Calculated properties

Compound, Symmetry, Method, Result
Mg14HfCu, Amm2, r²SCAN, absolute value of the nuclear quadrupole coupling constant of copper 20.8 MHz; frequency of the uppermost Cu NQR line 10.4 MHz
CsBeCrSe3, No. 63, r2SCAN+rVV10, absolute value of the nuclear quadrupole coupling constant of beryllium 0.257 MHz; frequency of the uppermost Be NQR line 0.137 MHz; Vzz at the Cr nucleus 3.15 ×10²¹ V/m²; EFG asymmetry parameter η at the Cr site 0.34; absolute value of the nuclear quadrupole coupling constant of chromium 11.4 MHz; frequency of the uppermost Cr NQR line 5.83 MHz
Mg4Pt7Ge6, No. 229, r²SCAN, absolute value of the nuclear quadrupole coupling constant of germanium 10.4 MHz; frequency of the uppermost Ge NQR line 1.74 MHz
NaInBr2, No. 227, r2SCAN+rVV10, absolute value of the nuclear quadrupole coupling constant of indium 20.7 MHz; frequency of the uppermost In NQR line 3.46 MHz; Vzz at the Br nucleus -0.37 ×10²¹ V/m²; EFG asymmetry parameter η at the Br site 0.00; absolute value of the nuclear quadrupole coupling constant of bromine 2.76 MHz; frequency of the uppermost Br NQR line 1.38 MHz